Compound; Symmetry; Method; Lowest zone-center optical phonon frequency (negative if imaginary) [cm⁻¹]
LaAuCu4; F-43m, No. 216; MACE-MPA-0 (machine-learned potential); 67.35